Crystal & Symmetry & System & Theory & Remark & Specific surface energy [J m⁻²] \\
\hline
tetragonal CuO (copper(II) oxide) & P4₂/mmc & (101) surface plane, slab thickness = 10.3 Å & SevenNet-0 (machine-learned potential) & - & 0.60 \\
hexagonal ordered Mg₀.₅Zn₀.₅Se (101̄0) surface & P6₃mc & slab thickness = 3.5 Å & vdW-DF-cx & doubtful: it includes the strain energy of another functional's geometry & 0.50 \\
tetragonal Ni₂B (dinickel boride) & I4/mcm & (100) surface plane, slab thickness = 7.4 Å & PET-OMat-S (machine-learned potential) & - & 2.68 \\
orthorhombic N3 Sc2 Y1 (010) surface & Immm & slab thickness = 9.4 Å & GGA-PBE & - & 1.04 \\